Computed values

Sc on Ga's site next to interstitial N in wurtzite GaN (P63mc) (charge +2, spin 1/2, about Cs symmetry, nucleus: Ga with 4 N at 1.94 to 1.96 Å, 3.57 Å from the atom with the most spin) was studied in PBEsol on HSE06 geometries, where its ⁶⁹Ga quadrupole coupling constant equals -4.72 MHz and its Voronoi spin population of the atom equals 0.000 electrons.

K on Ga's site in β-Ga2O3 (C2/m) (charge -1, spin 1/2, on the Ga site with 6 O at a mean 2.00 Å, about C1 symmetry, nucleus: Ga with 6 O at 1.94 to 2.08 Å, 4.13 Å from the atom with the most spin) was studied in DFT-HSE06 (remark: this charge is never the stable one), where its ⁶⁹Ga quadrupole coupling constant equals 11.0 MHz, its asymmetry of the EFG tensor equals 0.34, its Voronoi spin population of the atom equals 0.001 electrons, its net s-electron spin within the atom's projector augmented-wave sphere equals -0.001 electrons and its atomic d spin population ρ_d (PAW sphere) equals 0.001 electrons.